Simulation summary

## AuCrGeS4 [#10]
r²SCAN, averaged at 300 K results
mean hole mass: 0.61 mₑ

## silver(I) bromide [#129]
r²SCAN, averaged at 300 K results
mean hole mass: 1.24 mₑ
experiment: AgBr (Fm-3m): hole mass 1.71 m_e (single crystal, polaron mass; one of two values from band anisotropy, cyclotron resonance)

## tungsten(VI) oxide [#107]
r²SCAN+D4, averaged at 300 K results
mean hole mass: 1.57 mₑ

## CaSiI4 [#11]
r²SCAN+rVV10, averaged at 300 K results
mean hole mass: 2.01 mₑ

## jimboite (manganese orthoborate)
r²SCAN+U, averaged at 300 K results
mean hole mass: 7.03 mₑ

## CuSH [#164]
a calculation of effective masses (r²SCAN on HSE06+D3's structure, without spin-orbit coupling) results
mean hole mass: 0.73 mₑ
density-of-states mass of the electrons: 0.45 mₑ
electron mass in the lightest direction: 0.28 mₑ
electron mass in the heaviest direction: 1.42 mₑ
electrons' distance to the next band at their edge: 1.34 eV
density-of-states mass of the holes: 1.62 mₑ

## zinc dichloride [#166]
r²SCAN+rVV10, averaged at 300 K results
mean hole mass: 1.981 mₑ

## TlScGa2O6 [Cm]
a calculation of effective masses (r²SCAN on HSE06's structure, without spin-orbit coupling) results
mean hole mass: 3.27 mₑ
density-of-states mass of the electrons: 0.31 mₑ
electron mass in the lightest direction: 0.29 mₑ
electron mass in the heaviest direction: 0.34 mₑ
electrons' distance to the next band at their edge: 2.77 eV
density-of-states mass of the holes: 6.58 mₑ

## BaCd3Te4 [#152]
r²SCAN+rVV10, averaged at 300 K results
mean hole mass: 1.46 mₑ

## TaSbO4 [C2/c]
r²SCAN, averaged at 300 K results
mean hole mass: 0.70 mₑ

## CsGaTe2 [#119]
r²SCAN+rVV10, averaged at 300 K results
mean hole mass: 0.89 mₑ

## Na2AuSb [#63]
r²SCAN+rVV10, averaged at 300 K results
mean hole mass: 0.34 mₑ

## CsBi2CuS4 [#36]
r²SCAN+rVV10, averaged at 300 K results
mean hole mass: 1.67 mₑ

## Li2GeTeO6 [#146]
a calculation of effective masses (r²SCAN on HSE06's structure, without spin-orbit coupling) results
mean hole mass: 6.32 mₑ
density-of-states mass of the electrons: 0.55 mₑ
electron mass in the lightest direction: 0.49 mₑ
electron mass in the heaviest direction: 0.75 mₑ
electrons' distance to the next band at their edge: 3.21 eV
density-of-states mass of the holes: 19.39 mₑ

## YScS3 [#63]
r²SCAN+rVV10, averaged at 300 K results
mean hole mass: 0.64 mₑ

## LiScAs2O7 [#5]
a calculation of effective masses (r²SCAN on HSE06's structure, without spin-orbit coupling) results
mean hole mass: 3.95 mₑ
density-of-states mass of the electrons: 0.62 mₑ
electron mass in the lightest direction: 0.45 mₑ
electron mass in the heaviest direction: 0.87 mₑ
electrons' distance to the next band at their edge: 1.28 eV
density-of-states mass of the holes: 4.77 mₑ

## cadmium orthosilicate [#70]
a calculation of effective masses (r²SCAN on HSE06's structure, without spin-orbit coupling) results
mean hole mass: 3.75 mₑ
density-of-states mass of the electrons: 0.32 mₑ
electron mass in the lightest direction: 0.29 mₑ
electron mass in the heaviest direction: 0.35 mₑ
electrons' distance to the next band at their edge: 3.74 eV
density-of-states mass of the holes: 5.29 mₑ

## RbLaPdO3 [C2/m]
r²SCAN, averaged at 300 K results
mean hole mass: 3.27 mₑ

## vacancy-ordered double perovskite Cs2PdBr6 [Fm-3m]
a calculation of effective masses (r²SCAN on HSE06+D3's structure, without spin-orbit coupling) results
mean hole mass: 1.64 mₑ
density-of-states mass of the electrons: 1.13 mₑ
electron mass in the lightest direction: 0.57 mₑ
electron mass in the heaviest direction: 0.57 mₑ
electrons' distance to the next band at their edge: 1.02 eV
density-of-states mass of the holes: 6.13 mₑ

## Mo2CCl2 [#164]
r²SCAN+D4, averaged at 300 K results
mean hole mass: 2.71 mₑ

## InGaO3 II
a calculation of effective masses (r²SCAN on HSE06's structure, without spin-orbit coupling) results
mean hole mass: 2.64 mₑ
density-of-states mass of the electrons: 0.23 mₑ
electron mass in the lightest direction: 0.22 mₑ
electron mass in the heaviest direction: 0.24 mₑ
electrons' distance to the next band at their edge: 2.34 eV
density-of-states mass of the holes: 7.90 mₑ

## CsK2Au3Bi2 [#166]
r²SCAN+rVV10, averaged at 300 K results
mean hole mass: 0.35 mₑ

## BaPb2V2O8 [#166]
r²SCAN, averaged at 300 K results
mean hole mass: 1.48 mₑ

## Na2SnTeO6 [#148]
a calculation of effective masses (r²SCAN on HSE06's structure, without spin-orbit coupling) results
mean hole mass: 3.05 mₑ
density-of-states mass of the electrons: 0.47 mₑ
electron mass in the lightest direction: 0.38 mₑ
electron mass in the heaviest direction: 0.53 mₑ
electrons' distance to the next band at their edge: 5.00 eV
density-of-states mass of the holes: 5.79 mₑ

## Sr3MgGe2O8 [C2/c]
r²SCAN, averaged at 300 K results
mean hole mass: 5.16 mₑ

## Li3AgS2 [Ibam]
r²SCAN+rVV10, averaged at 300 K results
mean hole mass: 0.60 mₑ

## NiCr2Se2S2 [#12]
r²SCAN, averaged at 300 K results
mean hole mass: 0.72 mₑ

## CuAlSi2As4 [#7]
a calculation of effective masses (r²SCAN on HSE06's structure, without spin-orbit coupling) results
mean hole mass: 0.68 mₑ
density-of-states mass of the electrons: 0.83 mₑ
electron mass in the lightest direction: 0.23 mₑ
electron mass in the heaviest direction: 1.77 mₑ
electrons' distance to the next band at their edge: 0.48 eV
density-of-states mass of the holes: 0.86 mₑ

## dichromium triselenide [#167]
r²SCAN+rVV10, averaged at 300 K results
mean hole mass: 0.39 mₑ

## Zn3BeTe4 [#121]
r²SCAN, averaged at 300 K results
mean hole mass: 0.501 mₑ

## BaGa2Ge2O8 [#15]
r²SCAN, averaged at 300 K results
mean hole mass: 27.91 mₑ

## Lu2FeN3 [#71]
r²SCAN, averaged at 300 K results
mean hole mass: 0.91 mₑ